Within HSE06 with independent particles, at 589 nm, Ca2SnS4 (P-4) (wavelength: 589) is found to have an index of refraction at λ = 589 nm (HSE06, if hν is below the direct bandgap) of 2.19 and a HSE06 birefringence at 589 nm (if below the direct band gap) of 0.128.